Task: estimate the r2SCANh result for Ac2TiO2N2 in I4/mmm.
Answer: average volume per atom 15 Å3/atom

Task: estimate the HSE06 result for CaBi2S3Br2 in R-3m.
Answer: calculated smallest direct band-gap energy Eg,dir 1.76 eV

Q: What does r2SCAN+rVV10 give for InPO4·H2O in P-1?
A: The enthalpy of formation is -1.9 eV/atom.

Task: estimate the r²SCAN result for YPd2Ga in Pnma.
Answer: density ρ 8.47 g/cc, formation energy ΔEcp relative to the most competing phases -14 meV/atom, cohesive energy 4.71 eV/atom and DOS at the Fermi level 0.57 per eV per atom